DFT results

According to r2SCAN+U with independent particles and r2SCAN+U's gap, at long wavelengths, Fe₅O₆ [P1̄, #2] has an independent-particle birefringence Δn in the long-wavelength limit of 0.095 and a n(0) (IPA) of 2.41.
At the r2SCAN+rVV10 level, VW₂B₆ [R3̄m, #166] shows a modulus of rigidity (G) of 246 GPa and a Young's modulus (Y) of 590 GPa.
At the DD-RSH-CAM level, calcite-type AlBO₃ [R3̄c, #167] shows a calculated excess of the smallest direct bandgap over the fundamental bandgap at the DD-RSH-CAM level of 0.08 eV.
At the r2SCAN+rVV10 level, Ta5Se8 [Pmma] shows a mean atomic volume of 21 Å^3/atom.
According to r²SCAN, InSb₂Se₄I [C2/m, #12] has an electronic dielectric constant of 11.14, a lowest optical phonon frequency at Γ of 32 cm-1, a highest zone-centre vibrational frequency including the LO shift of 203 cm-1 and an average frequency ω_avg of the polar lattice vibrations of 44 cm-1.
At the HSE06, on the structure from r2SCAN+rVV10 level, RhPS [R3, #146] shows an ion-clamped dielectric constant from the HSE06 hybrid functional of 13.50.
According to r²SCAN, the (010) surface of Ba4In6O13 [Iba2] has a specific surface energy of 1.1 J m⁻².
At the r2SCAN, from the optical spectrum level, MgCd [Pm3̄m, #221] shows an intraband plasma frequency of 8.55 eV.
According to PBEsol, Y₄ZrIr₂Si [I4/mcm, #140] has a mean atomic volume of 23 Å^3/atom.
At the r²SCAN level, YbRuSi₃ [I4mm, #107] shows a mean atomic volume of 17 Å^3/atom.
According to HSE06, V₂Mo₃O₁₄ [P3, #143] has a calculated minimum direct band gap of 3.43 eV.
According to phonons alone in PBEsol, at 300 K, ScTi₂VB₈ [Fmmm, #69] has an electronic mean free path ℓ at T = 300 K of 28.0 nm.
According to r²SCAN, Al3BC [P63/mmc] has a mean atomic volume of 12 Å^3/atom.
According to r²SCAN, YMg₃Hf₁₂C₄N₁₂ [R3̄m, #166] has a density of 11.12 g/cm3, an E_compound − E_competing phases of 17 meV/atom, a cohesive energy of 7.08 eV per atom and a total DOS at the Fermi energy of 0.15 per eV per atom.
At the G0W0 with spin-orbit coupling level, CsHgSbTe₃ [Pmn2₁, #31] shows a calculated energy band gap of 1.6 eV.
According to r²SCAN, Ca₆AgIn₂ [P4₂/mnm, #136] has a density of 3.39 g/cm3, an E_compound − E_competing phases of 15 meV/atom, a cohesive energy of 2.63 eV per atom and a total DOS at the Fermi energy of 0.32 per eV per atom.
According to HSE06+D3, Al2TeSe4 [I4/m] has a mean atomic volume of 24 Å^3/atom.
According to r2SCAN+rVV10, CuCdBe₂AlTe₅ [P1, #1] (temperature: 300) has a max. principal κL (300 K, BTE, r2SCAN) of 7.47 W/(m K), a directionally averaged lattice thermal conductivity κl at 300 K for a monoisotopic composition (Peierls–Boltzmann equation, r2SCAN) of 7.39 W/(m K), a relative weight of four-phonon processes in the scattering of heat-conducting phonons at 300 K (r2SCAN Boltzmann transport) of 10.0 %, a phonon MFP at 50% of cumulative κL at 300 K from the Boltzmann transport equation with r2SCAN of 274.8 nm, a κ_lat along the a axis at 300 K from the phonon Boltzmann equation in r2SCAN of 7.17 W/(m K) and a component of the lattice thermal conductivity tensor along b at 300 K (DFT-r2SCAN, BTE) of 7.23 W/(m K).
At the optB86b-vdW level, Rb₅O [P6̄, #174] shows a net spin moment of 0.0 μ_B/atom.
At the r²SCAN level, the (10-11) surface of TbScSe2 [P-3m1] shows an electron work function of 3.4 eV.
At the HSE06 level, SrIn₂S₄ [Fddd, #70] shows a net spin moment of 0.0 μ_B/atom.
At the r2SCAN, quasi-harmonic to first order level, CaPd₃Se₄ [Pm3̄n, #223] shows a r2SCAN-calculated average linear thermal expansivity at T = 300 K of 9.2 ppm/°C, a r2SCAN average linear TEC in the range 300–1000 K of 9.7 ppm/°C, an average Grüneisen parameter at 300 K (r2SCAN) of 1.29 and a thermal pressure coefficient αK_T at 300 K calculated with r²SCAN of 2.39 MPa/K.
According to HSE06, Mg₂AsI₆F [P1̄, #2] has a net spin moment of 0.0 μ_B/atom.
At the PBEsol level, Y5Zr6NbN12 [P4/mmm] shows a ΔEf of -1.8 eV per atom.